{"formula": "diffusion of the pair of substitutional P and a vacancy on Si sites along the (110) twin boundary in MnP-type NiSi", "xc": "RPBE", "remark": "not checked against measurements", "segregation energy from the same defect in bulk NiSi (negative if bound) [eV]": -0.66}